Formula  Symmetry  System  Method  Remark  Result
AgGaSe4Zn2  Pm  Br_Se defect (next to 1 Ga and 3 Zn), substituted fraction x = 1/16  DFT (r2SCAN)  -  energy of substitution 0.97 eV
Sc2Rh4Cu2B  I4/mmm  Ga substituting for B, 1 in 4  BEEF-vdW  -  average DOS within approximately ±0.4 eV of the Fermi level 0.369 states/eV per atom
scheelite-type BaO4W  I4_1/a  Cd_W defect, substituted fraction x = 1/8  DFT (r2SCAN)  -  computed largest gap near EF 3.099 eV; computed electronic gap between occupied and empty levels 1.528 eV
P3Rb2  Fmmm  -  hybrid DFT (HSE06)  -  computed largest gap near EF 1.367 eV; computed electronic gap between occupied and empty levels 1.367 eV
(111) Br6Cs2W surface  Fm-3m  film thickness 18.3 Å  BEEF-vdW  -  WF 4.25 eV
Hf3S9TeZr2  Cm  -  HSE06+D3  -  cell volume per atom 24.1 A^3/atom
Ba4PPt  -  (001) slab, about 10 Å thick, orientation given in the ordered crystal's axes, with gold in place of the outermost platinum  optB88-vdW  -  average DOS within approximately ±0.2 eV of the Fermi level 0.970 states/eV per atom
Sc2BiO2  I4/mmm  -  DFT (r2SCAN)  -  length of lattice vector a 3.658 Å; lattice parameter c 12.79 Å
MgPt2Al  I4/mmm  In substituting for Mg, 1 in 8  r2SCAN+SOC  doubtful: it includes the strain energy of another functional's geometry  energy of substitution 1.53 eV
GeSiZr3  Cmmm  -  DFT-PBEsol  -  average DOS within approximately ±0.4 eV of the Fermi level 0.702 states/eV per atom
(100) AgLiO4S surface  I-4  film thickness 7.6 Å  WC  -  conduction band minimum below the vacuum level 3.64 eV
O5TaV  Pnma  Cd_V defect, substituted fraction x = 1/4  DFT (r2SCAN)  -  net spin magnetic moment per cell 3 μB; highest spin magnetic moment among all atomic sites 1.054 μB
rock-salt PbTe  Fm-3m  Pt_Pb defect, substituted fraction x = 1/16  DFT (r2SCAN)  -  length of lattice vector a 6.479 Å; mean dopant–neighbour distance over the 6 closest atoms 2.868 Å; per-atom volume change ΔV/V0 -2.599 %
BiNa2O6Ta  R3  Pb_Na defect (site 2 of 2), substituted fraction x = 1/8  hybrid DFT (HSE06)  -  computed electronic gap between occupied and empty levels 0.000 eV
Ag5Cu2  I4/mmm  -  EAM (force field)  -  bulk modulus K 111 GPa
Ge2Sn2SeSTe2  Pm  -  DFT-PBEsol  -  mass per unit volume 6.034 g/cm^3; mean NN distance 2.805 Å; length of lattice vector a 7.190 Å; cell length b 4.149 Å; lattice parameter c 14.02 Å; angle between the a and c axes of the conventional cell 99.78 deg
(100) AsIn5P2Sb2 surface  Imm2  film thickness 8.7 Å  SG4  doubtful: it includes the strain energy of another functional's geometry  specific surface energy 0.47 J m-2
(001) Cr2Rh3 surface  I4/mmm  film thickness 9.1 Å  DFT (r2SCAN)  -  specific surface energy 2.08 J m-2
(110) BaCa2Mg surface  P4mm  film thickness 11.6 Å  hybrid DFT (HSE06)  -  computed bandgap 0.00 eV
AlGaP2  P2/m  P_Ga^{0} defect, 48-atom supercell, referenced to the pure elements  r2SCAN+D3(BJ)  doubtful: it includes the strain energy of another functional's geometry  energy of formation 2.39 eV
As3PSc8Te3  R-3m  Vac_Sc^{0} defect (5-fold site), 30-atom supercell, referenced to the pure elements  vdW-DF3-opt1  doubtful: it includes the strain energy of another functional's geometry  energy of formation 2.33 eV
AsTeY  P4/nmm  -  DFT (r2SCAN)  -  average DOS within approximately ±0.4 eV of the Fermi level 0.312 states/eV per atom
(100) InPt2Y2 surface  P4/mbm  film thickness 7.7 Å  hybrid DFT (HSE06)  doubtful  average DOS within approximately ±0.2 eV of the Fermi level 0.541 states/eV per atom
BiCrS3  P-1  Sn substituting for Bi, 1 in 6  DFT (LDA)  doubtful: the moment doesn't fit the electron count, so bands are partly filled on this k-mesh  net spin magnetic moment per cell 17.33 μB; highest spin magnetic moment among all atomic sites 3.270 μB
Mg4AlGa3S10  Cm  -  TM  doubtful: it includes the strain energy of another functional's geometry  mixing enthalpy with respect to P-3m1 Mg2Ga2S5 and P-3m1 Mg2Al2S5 0.047 meV per atom
Au3CaY2  P4/mmm  Pt_Au defect (14-fold site), substituted fraction x = 1/12  r2SCAN+rVV10  -  average DOS within approximately ±0.4 eV of the Fermi level 0.546 states/eV per atom
Hf2SSe7Zr2  P3m1  Te_Se defect (site 2 of 7), substituted fraction x = 1/28  PET-OMAD-S+D3(BJ) (machine-learned potential)  -  energy of substitution 0.72 eV
S3Se5Sn3Ti  Pm  -  r2SCAN-L  -  average electron effective mass 0.74 m_e
layered perovskite O4RuSr2  -  Cl_O defect (next to 2 Ru), 25% Cl substitution  HISS  -  average DOS within approximately ±0.4 eV of the Fermi level 0.097 states/eV per atom
BaFGaO4Sr2  I4/mcm  -  DD-r2SCANH  -  computed largest gap near EF 7.310 eV; computed electronic gap between occupied and empty levels 7.310 eV
(001) CdNaO2Rb surface  C2/c  film thickness 4.8 Å  DFT (LDA)  doubtful: it includes the strain energy of another functional's geometry  specific surface energy 0.52 J m-2
(11-20) Li2S surface  P6_3/mmc  film thickness 9.7 Å  DFT (r2SCAN)  -  conduction band minimum below the vacuum level 1.49 eV